Formula  Symmetry  Case  Functional  Density of states within about 0.4 eV of the Fermi level [states/eV per atom]
RuPdGa2  Fm-3m  neutral Ga antisite on the Pd site (Ga_{Pd}), 32 atoms per supercell  HSE12s  0.356